Calculated properties

alpha-quartz silica, Ge(Si)-V(O) pair, -1 charge state, S = 1/2, symmetry close to C1 by DD-PBE0 on HSE06 geometries (remark: a lower, rearranged state exists) -> net spin on all the Ge atoms 0.35 electrons, net spin on all the O atoms 0.29 electrons, net spin on all the Si atoms 0.36 electrons
a-HfO2 slab with 6.7 surface OH per nm², reaction O-H* + Ru(tmm)(CO)3 → O-Ru(CO)3(tmm·H)* (Ru(tmm)(CO)3 = tricarbonyl(trimethylenemethane)ruthenium) at a full inhibitor layer of butylphosphonic acid (bound by BuPO3H2 + OH* → PC4H10O3* + H2O; 3.3 per nm²), 10 Pa gas pressure, 1.19 nm² cell by transition-state theory on HSE06-D3(BJ)//r2SCAN+rVV10 (remark: not checked against measurements; a higher saddle may lie on the way; from a constrained structure, not a true saddle; one patch of a glass that a learned potential made; the product can fall back, so it assumes a further step that takes 1 s; with estimated vibrations) -> log10 of the net rate per site in s⁻¹, ignoring competing reactions (150 °C) -29.0, log10 of the net rate per site in s⁻¹, ignoring competing reactions (250 °C) -23.8, log10 of the net rate per site in s⁻¹, ignoring competing reactions (350 °C) -21.1
gas-phase dissociative ionization e⁻ + ZrCpMe → ZrMe + Cp⁺ + 2 e⁻ by PBE0-D3(BJ)//ωB97X-D3(BJ) (remark: not checked against measurements; a ground state's spin is unsure) -> thermochemical threshold energy at 0 K 12.86 eV
CsCl-type nickel monoaluminide, r2SCAN-optimized geometry by HSE06 + Boltzmann transport with a constant mean free path (remark: the same calculation in r2SCAN missed its lab check) -> apparent carrier density from the size of the mean Hall coefficient at 295 K 10.8 ×10²² cm⁻³, Hall mobility at 295 K per nm of mean free path 0.796 cm²/(V s)